| formula | space group | case | method | remark | result |
|---|---|---|---|---|---|
| bare RuAl(110) | - | Mo atom (in Cl3MoO; bonded to O and 3 Cl, and to 2 Ru of the surface) of reacted MoOCl4 (split into Cl3MoO (on Al and Ru) and Cl (on Al and Ru)), coverage 1.00 per nm² | r²SCAN+rVV10 | other products may be lower | r(Mo-O) 1.79 Å; d_min(Mo–Cl) 2.30 Å; distance from Mo to its farthest bonded Cl neighbor 2.79 Å; shortest adsorbate–surface Mo–Ru distance 2.30 Å; d_max(Mo–Ru_surf) 2.90 Å; z coordinate relative to the highest non-hydrogen atom of the slab without adsorbate 2.0 Å |
| hydroxylated α-cristobalite SiO₂(101) with 4.9 single silanols per nm² | - | reaction O-SiMe3* + MgCp2 → O-Mg(C5H5)* + Si(C5H5)Me3 (inhibitor's displacement; following O-H* + SiMe3(NMe2) → O-SiMe3* + HNMe2; the grafted Si is bonded to one O of the surface), surface cell area 1.63 nm² | r²SCAN+rVV10 | - | transition-state interatomic distance of the Mg–O bond made in the reaction 2.08 Å; transition-state interatomic distance of the Si–C bond made in the reaction 2.21 Å; TS bond length of the Si–O bond that is cleaved 2.13 Å; TS bond length of the Mg–C bond that is cleaved 3.28 Å; νi(TS), lower bound 165 1/cm |
| an O vacancy in a stack of amorphous HfO2 between TiN(001) electrodes | - | 7.2 Å from the electrode's outer plane at interface 2, in the amorphous HfO2, at a site bonded to 3 Hf, 8.6×10¹³ per cm² | DFT-r2SCAN | one site in one model; only metastable here; includes a wider rearrangement of the stack; not checked against measurements | E_form (EF = electrode Fermi level, μ referenced to molecular O₂) 6.31 eV; scavenging energy for moving this site's O to an interstitial site inside the electrode (negative = favourable) 7.90 eV; scavenging energy for moving this site's O into an existing N vacancy in the electrode (negative = favourable) 1.68 eV; segregation energy of this site's O to the nearer interface (negative = segregation favored) 1.53 eV |
| Ga1 In1 O4 Zn1 | P2/m | Sn–vacancy defect pair (SnGa–VGa), ordered cation distribution, stable (not metastable) configuration for each charge state | DFT-HSE06 | not checked against measurements | algebraically smallest eigenvalue of Pij, the elastic dipole tensor, in the -2 charge state with EF at the valence-band edge (positive if the crystal expands) 8.5 eV; intermediate principal double-force moment of the defect (elastic dipole, positive = expansive), charge -2, Fermi level at the top of the valence band 14.6 eV; most positive principal value of the elastic dipole tensor for charge state -2, Fermi level pinned at the VBM (positive for an expansive defect) 21.2 eV |
| atomic H adsorbed on GaN(0001), with NH2 on three in four of the top Ga atoms and NH3 on the rest | - | coverage 0.95 per nm² | r²SCAN+rVV10 | a self-trapped state could be lower; the gap nearly closes, so it's sensitive to the cell and method; the slab has an unscreened polarization field | minimum H-N distance between adsorbate H and surface N 1.05 Å |
| decomposition of surface-bound CH₃CCH₂ to surface-bound CH₃CCH and hydrogen adatom on Mo(110) | - | - | harmonic transition-state theory on r²SCAN+rVV10//rev-vdW-DF2 | the same calculation in rev-vdW-DF2 missed its lab check on barriers; no saddle, as the path falls straight to the products | log10 of the backward rate constant in site⁻¹ s⁻¹ at 300 °C and unit coverages 1.2 |
| N at the Σ7 (21-30)[0001] symmetric tilt grain boundary in hcp Ru | - | interstitial, 1.64 solute atoms per nm² | r²SCAN + Landauer transport | this method missed its lab check on pure metals' clean boundaries | RA_doped − RA_clean 0.097 fΩ m²; Sharvin-corrected specific resistance 0.674 fΩ m²; average reflection probability R 49.7 %; Landauer conductance per unit cross-sectional area 0.7378 ×10¹⁵ S/m² |
| single Cr atom on free-standing graphene with a mono-H-terminated divacancy (4 rim atoms, one H each) | - | - | RPBE on r²SCAN+rVV10 geometries | not checked against measurements; assumes that the spin changes freely | Eb for penetration through the sheet, from the landing site 0.43 eV |
| monoclinic HfO₂ | P2₁/c | Ti–H defect pair (Ti_Hf–Hᵢ), charge 0, spin 1/2, about C1 symmetry, nucleus: Ti with 7 O at 2.08 to 2.20 Å and 1 H at 2.20 Å, part of the defect and with the most spin | DD-PBE0 on HSE06 geometries | transition-metal guests' couplings missed their lab check; the orbital term is left out, and may be large | A_dip(⁴⁷Ti) (A∥ = A_iso + 2A_dip) 17.6 MHz |
| Co(Me-amd)2 adsorbed on Co/Si-terminated CoSi(100) precovered with 6.4 Cl per nm² | - | 1.56 nm² cell, Me-amd: N,N'-dimethylacetamidinate | r²SCAN+rVV10//rev-vdW-DF2 | the same calculation in rev-vdW-DF2 missed its lab check on clean surfaces; the energy of spin polarization is rev-vdW-DF2's; the slab's lower magnetic state isn't used; may be bound too weakly, as this method favours another spin; it binds differently on the clean surface | change in adsorbate binding energy from the clean surface (positive = weakened, negative = strengthened) 2.35 eV |
| amorphous In-Ga-Zn-O (In:Ga:Zn = 10:1:1) | - | O atom (bonded to 3 In and 1 Zn; 3.66 Å from the defect) at interstitial H (charge +1; as a hydroxyl; nearest metals In at 2.6 Å, In at 2.6 Å, Ga at 2.7 Å, In at 3.1 Å and Zn at 3.2 Å) | HSE06 on r²SCAN geometries | such values missed their lab check; a learned potential made the glass; the sign means little, as η is near 1 | ¹⁷O QCC (C_Q) 1.96 MHz |
| a-Si₃N₄ slab terminated by NH₂ (4.3 nm⁻²) and NH (4.3 nm⁻²) | - | reaction [C11H19O2]* + Mo(CO)6 → [C11H19O2]Mo(CO)5* + CO at a full inhibitor layer of 2,2,6,6-tetramethyl-3,5-heptanedione (enol) (bound by Hthd + NH2* → C11H19O2* + NH3; 1.7 per nm²), less one molecule per cell,, 1.16 nm² surface unit cell | ωB97M-V//r²SCAN+rVV10 | not checked against measurements; its edge-sharing tetrahedra may be unusually reactive; one patch of a glass that a learned potential made; the reference layer relaxed to a lower form; the slab has a lower form | TS energy relative to separated reactants 0.98 eV; surface reaction barrier starting from the adsorbed state 1.72 eV; ΔE_rxn (separated reactants → adsorbed products) 0.27 eV; E(separated products) − E(separated reactants) 0.59 eV |
| the reaction NH2* → NH* + H* on Al/Rh-terminated RhAl(110) | - | - | optB88-vdW//rev-vdW-DF2 | the same calculation in rev-vdW-DF2 missed its lab check | intrinsic activation energy of the surface step, from the adsorbed reactant 0.99 eV |
| adsorbed Ag cluster of size n = 6 on Si(111) whose top Si atoms each carry one H | - | - | r²SCAN+rVV10 | this method missed its lab check; reactions weren't searched for, so a lower one may exist | energy of the surface-bond-breaking configuration relative to the lowest-energy intact configuration -0.62 eV |
| Ir atom occupying an Ru site in amorphous Ru₅₀Ta₅₀ | - | mean value over the sites sampled | DFT-r2SCAN | not checked against measurements; a learned potential made the glass; only 2 sites gave a value; sites were chosen for an easy hop of the host's atom | binding energy to a neighboring Ru vacancy (positive = attractive) 0.05 eV; barrier to jump into a neighbouring Ru vacancy 0.91 eV |
| gaseous Nb(NtBu)Br | - | name: bromo(tert-butylimido)niobium | binary-encounter-Bethe (BEB) theory on Hartree-Fock orbitals with an ωB97M-V threshold | not checked against measurements; Hartree-Fock's electronic state may differ from DFT's | electron-impact total ionization cross section (TICS) at 50 eV 20.6 Å²; electron-impact total ionization cross section (TICS) at 70 eV 21.5 Å²; electron-impact total ionization cross section (TICS) at 100 eV 20.7 Å²; electron-impact total ionization cross section (TICS) at 200 eV 16.2 Å²; electron-impact total ionization cross section (TICS) at 500 eV 9.40 Å²; electron-impact total ionization cross section (TICS) at 1000 eV 5.68 Å² |
| aqueous cleavage of the Si-Si bond of SiH2-SiH2 in the ring SiH2(SiH2)3 (a cluster model of amorphous silicon) by HF | - | 3 additional explicit H₂O, etchant at 1 mol L⁻¹, associative reaction path | DLPNO-CCSD(T)/CBS//B3LYP-D4 plus ωB97M-V/SMD solvation | this method missed its lab check | maximum Gibbs energy rise from the reactants or any minimum to a later transition state at 25 °C 86.9 kJ/mol; log₁₀(k_TST/s⁻¹) per bond (25 °C, [etchant] = 1 M) -2.4 |
| aqueous-phase Si–N bond cleavage by H2O in the silicon nitride model cluster Si(OH)₃-NH₂ | - | extra explicit H2O: 3, medium: pure water, mechanism: associative | LC-ωPBE-D3(BJ)/SMD//B3LYP-D4 | this method missed its lab check | Gibbs energy change ΔG for forming the prereaction complex from the separated reactants at 25 °C 11.2 kJ/mol; free energy of activation from the separated reactants to the first transition state at 25 °C (Si–O bond formation with 2 hydrogen transfers) 52.7 kJ/mol; free energy ΔG of the reaction intermediate referenced to infinitely separated reactants (adduct, 25 °C) -7.8 kJ/mol; G(TS2) − G(separated reactants) for the Si–N bond-breaking step at 25 °C 10.6 kJ/mol; Gibbs free energy change from the separated reactants to the product complex at 25 °C -38.2 kJ/mol |
| V-O bond breaking by HCl(aq) in V₂O₅ modeled as a VO(OH)₂-OVO(OH)₂ cluster | - | pathway via initial coordination of the entering group to the metal, an alternative to the lowest one located, 3 additional explicit waters, preassembled etchant at 1 mol/L | ωB97M-V/SMD//B3LYP-D4 | this method missed its lab check; the metal has fewer neighbors than in many solids, so may react far more easily than its film; the metal may hold too few waters; ωB97M-V's barriers on metals are below measured ones; forms with a further bridge, which can be much lower, were left out | maximum Gibbs energy rise from the reactants or any minimum to a later transition state at 25 °C 62.6 kJ/mol |
| the fcc Cu(111) / 2 atomic planes of bcc Mo(110) / fcc Cu(111) junction | - | listed from the bottom up, matched at 10:8:10 surface cells, strained by up to 1.1%, each crystal's close-packed rows turned from the last one's by 6° then 6°, the two leads twinned | r²SCAN + Landauer transport | this method missed its lab check on sharp joins of pure metals; an idealized interface | Sharvin-corrected specific resistance 0.507 fΩ m²; average reflection probability R 36.0 %; Landauer conductance per unit cross-sectional area 0.7103 ×10¹⁵ S/m² |
| amorphous In-Zn-O with In:Zn = 2:1 | - | O atom (bonded to 4 In; to 3 In without the defect; 2.63 Å from the defect) at an O vacancy holding two H (charge 0; as two H on metals; the missing O was bonded to 4 In; nearest metals In at 2.1 Å, In at 2.2 Å, In at 2.7 Å, In at 3.0 Å and In at 3.5 Å) | HSE06 on r²SCAN geometries | such values missed their lab check; a learned potential made the glass; the structure isn't a minimum in HSE06 | ¹⁷O QCC (C_Q) 1.51 MHz |
| W(CH₃)Cl₅ on the (110) surface of tungsten | - | - | r²SCAN+rVV10//rev-vdW-DF2 | the same calculation in rev-vdW-DF2 missed its lab check; some starts fell apart, so it may be short-lived | E_f (vs. W(s), CH₄(g), HCl(g), H₂(g)) -3.77 eV |
| O-site F dopant in amorphous InGaZnO (In/Ga/Zn = 3/2/1) | - | O site originally coordinated by two Ga (1.85, 1.88 Å) and one In (2.20 Å), Fermi level at the CBM, referenced to ½F₂ and ½O₂ | DFT-HSE06 | a learned potential made the glass; not checked against measurements; one site in one model | E^f (q = +1) -0.74 eV; E^f (q = -1) 1.51 eV |
| dissociative ionization of gas-phase GaH₂Cl by electron impact to give GaH₂⁺ + Cl + 2e⁻ | - | - | CCSD(T)//ωB97X-D3(BJ) | not checked against measurements | thermodynamic threshold energy at 0 K 11.56 eV |
| bare Ir(111) slab | - | surface Ir atom (bonded to 9 Ir, and to C of the adsorbate; 0.2 Å above the adsorbate-free surface's top heavy atom) beside reacted COS (split into CO (on Ir) and S (on Ir)), at a coverage of 0.98/nm² | r²SCAN+rVV10 | other products may be lower | smallest bond length d(Ir–Ir) 2.70 Å; maximum Ir–Ir bond length 2.86 Å; Ir–C bond length to the adsorbate 1.83 Å |
| clean anatase TiO₂(001) surface | - | surface O atom (bonded to 3 Ti; 0.9 Å below the surface's top heavy atom; one of 9 alike) | r²SCAN ΔSCF on r²SCAN+rVV10 geometries | the real surface's full reconstruction is left out | binding energy Eb of the oxygen 1s level with respect to the vacuum level on a scale anchored to one measured peak 535.08 eV; O 1s chemical shift referenced to the substrate's own O 1s line -0.04 eV; initial-state O 1s chemical shift referenced to the substrate signal -0.21 eV; O 1s final-state shift vs. the substrate line 0.17 eV |
| pseudomorphic Co on V(110) | - | - | r²SCAN+rVV10 | this method missed its lab check on wetting; the program warned about an electronic state; the slab's magnetism may be an artefact | adsorption energy per atom of the first monolayer, free-atom reference (positive = exothermic) 5.13 eV |
| Cu(111) (clean surface) | - | reaction HfCp(NMe2)3 → C11H22HfN3* + H* (by C-H scission; HfCp(NMe2)3 = (cyclopentadienyl)tris(dimethylamido)hafnium) at a full inhibitor layer of ethanethiol (bound by EtSH → C2H5S* + ½ H2; 6.1 per nm²), less one molecule per cell,, 1.48 nm² slab cell, gas phase at 10 Pa | transition-state theory on r²SCAN+rVV10 | not checked against measurements; a product has no bond to the surface, and might desorb; assumes that the H is carried off; the inhibitors move aside, over an unknown barrier; with estimated vibrations | log10(r_net / s⁻¹) per site at 150 °C, competing reactions neglected -11.5; log10(r_net / s⁻¹) per site at 250 °C, competing reactions neglected -9.8; log10(r_net / s⁻¹) per site at 350 °C, competing reactions neglected -8.6 |
| O-site F dopant in amorphous InGaZnO (In/Ga/Zn = 1/2/1) | - | charge +1, as a fluoride ion, with F bonded to Zn at 2.00 Å, Zn at 2.05 Å, In at 2.14 Å | DFT-r2SCAN | a learned potential made the glass | highest harmonic wavenumber of the defect with the host atoms frozen 400 1/cm; Bader charge on that F atom -0.77 e |
| amorphous In-Ga-Zn-O (In:Ga:Zn = 3:1:1) | - | O atom (bonded to 2 In, 1 Ga and 1 Zn; 2.64 Å from the defect) at an O vacancy holding one H (charge +1; as H on metal; the missing O was bonded to 3 In and 1 Ga; nearest metals Ga at 1.7 Å, In at 2.3 Å, In at 2.6 Å, In at 2.7 Å and In at 3.3 Å) | HSE06 on r²SCAN geometries | such values missed their lab check; a learned potential made the glass; the sign means little, as η is near 1 | ¹⁷O QCC (C_Q) 1.40 MHz |
| the Si vacancy on Si-terminated C40 TaSi2(10-10) | - | top atoms shifted to the lowest form found in the cut's own cell | RPBE + transition-state theory with r²SCAN vibrations | the same calculation in r2SCAN missed its lab check on pure metals' adatoms; a lower form of the defect may exist; this form of the face wouldn't be stable in equilibrium | lg D_defect (D in cm²/s, 300 °C, along [010]) -10.6; lg(δD) for surface mass transport parallel to [010], δD in cm³/s, T = 100 °C, stoichiometric crystal -27.3; lg(δD) for surface mass transport parallel to [010], δD in cm³/s, T = 300 °C, stoichiometric crystal -21.1; lg(δD) for surface mass transport parallel to [010], δD in cm³/s, T = 400 °C, stoichiometric crystal -19.4 |
| bare Al(111) | - | C atom (bonded to H and 2 C; one of 5 alike) of intact adsorbed aniline, coverage 0.91 per nm² | r²SCAN ΔSCF on r²SCAN+rVV10 geometries | its lab check passed, but had no case like this | Fermi-referenced C 1s XPS binding energy calibrated to a single measured peak 284.83 eV |